compound; system; functional; remark; Sr–O distance (attacked atom to leaving atom) [Å]; Sr–N distance (attacked atom to the molecule's N) [Å]; d(N_molecule–H_transferred) [Å]; r(leaving O···transferred H) [Å]
amorphous-phase SrTiO3; reaction Sr-O + NH3 → Sr-NH2 + H-O of one molecule with one Sr-O bond, at one 2.61 Å bond picked for a low product, with the attacked Sr bonded to 8 O, and the leaving O to 1 Ti and 3 Sr at angles of 87°, 104° and 159° to the bond, in the product; r2SCAN+rVV10; "a learned potential made the glass; other bonds change too; the attacked bond doesn't fully break"; 2.70; 3.10; 2.83; 0.97